{"compound": "NdCu3Ni4O12", "space_group": "Im-3", "method": "r2SCAN meta-GGA", "ρ [g/cm³]": 6.79, "formation energy ΔE_cp relative to the most competing phases [meV/atom]": -23, "DOS at the Fermi level [per eV per atom]": 0.17}
{"compound": "Zr₂Nb₂C₃", "space_group": "C2/m", "method": "r2SCAN with the coupling to phonons", "γ (r2SCAN, with SOC correction if any) [mJ/(mol K²)]": 6.46}
{"compound": "CaAu₄Cd₂", "space_group": "I4/mmm", "method": "the Boltzmann equation for a metal (r2SCAN, scaled by Ziman's formula, with PBEsol's spin-orbit correction)", "ρ_ph(77 K) from Ziman's formula (r2SCAN, with any SOC correction) [μΩ cm]": 3.41}
{"compound": "InAlTe₃", "space_group": "Cc", "method": "HSEsol", "remark": "without LO-TO splitting", "maximum zone-center phonon frequency (no LO-TO splitting) [cm⁻¹]": 356}
{"compound": "CuIn5Se4S4", "space_group": "C2", "system": "temperature: 600, bands: hse06, carriers: electrons, doping: 19", "method": "AMSET without the carriers' screening of phonons (r2SCAN's bands fitted to HSE06's, with spin-orbit coupling)", "AMSET electron drift mobility at T = 600 K [cm2/V·s]": 90, "electron mobility μ_e at 600 K along the second-highest-mobility axis (AMSET) [cm2/V·s]": 88, "polar optical phonon (POP) fraction of intrinsic electron scattering at 600 K [%]": 97, "inverse electron lifetime due to polar phonons in the impurity-free crystal at 600 K [per ps]": 92.6, "μ_n from AMSET at 600 K and 10¹⁹ electrons/cm³ [cm2/V·s]": 73, "electrical conductivity σ calculated with AMSET for 10¹⁹ cm⁻³ electron doping at 600 K [S/cm]": 117}
{"compound": "Sr₄SiP₄", "space_group": "P4̄3n", "method": "HSE06 hybrid DFT", "calculated smallest direct band-gap energy E_g,dir [eV]": 2.00, "calculated fundamental gap including spin–orbit effects [eV]": 1.98}
{"compound": "YTaN2", "space_group": "Pnma", "method": "r2SCAN meta-GGA", "magnetization M [μB per atom]": 0.00}
{"compound": "tetrafluorobenzoquinone", "space_group": "P2₁/c", "method": "r2SCAN+D4", "bulk modulus [GPa]": 12}
{"compound": "Cu2ZnSiSe3S", "space_group": "P1", "method": "r2SCAN meta-GGA", "magnetization M [μB per atom]": 0.00}
{"compound": "BaCaGe", "space_group": "Pnma", "method": "r2SCAN meta-GGA", "E_f [eV per atom]": -0.72}
{"compound": "La2Sn2O7", "space_group": "Fd-3m", "method": "HSE06 hybrid DFT", "maximum directional lattice thermal conductivity κ_lat at room temperature (BTE with HSE06 force constants) [W/(m K)]": 6.54}
{"compound": "Li₃Au₁₃", "space_group": "Amm2", "method": "r2SCAN meta-GGA", "ρ [g/cm³]": 15.99, "formation energy ΔE_cp relative to the most competing phases [meV/atom]": 26, "E_coh [eV per atom]": 3.30, "DOS at the Fermi level [per eV per atom]": 0.28}
{"compound": "Ga4GeS4", "space_group": "Pa-3", "system": "temperature: 500", "method": "r2SCAN+rVV10", "c-axis phonon thermal conductivity κ_ph at T = 500 K (Boltzmann transport equation, r²SCAN meta-GGA) [W/(m K)]": 5.01}
{"compound": "ordered LiIn₀.₅Al₀.₅Se₂", "space_group": "I4̄", "method": "Boltzmann equation in r2SCAN+rVV10", "wave-like tunneling fraction of the lattice thermal conductivity at room temperature from the Boltzmann transport equation with r2SCAN [%]": 1.00, "r2SCAN Boltzmann-transport lattice thermal conductivity anisotropy (highest/lowest direction) at room temperature": 1.38, "worst-direction phonon thermal conductivity k_ph at room temperature (Boltzmann transport, r2SCAN) [W/(m K)]": 6.03, "average phonon broadening relative to mode frequency at room temperature from the BTE with the r2SCAN functional [%]": 1.10, "κ_l,avg (300 K, phonon BTE, r2SCAN) [W/(m K)]": 6.80}
{"compound": "Cd₂ScSbO₆", "space_group": "R3", "method": "r2SCAN meta-GGA", "r2SCAN-BTE phonon thermal conductivity at room temperature, maximised over all directions [W/(m K)]": 4.54}
{"compound": "Ca₃YPd₄", "space_group": "Pm", "method": "r2SCAN meta-GGA", "magnetization M [μB per atom]": 0.00}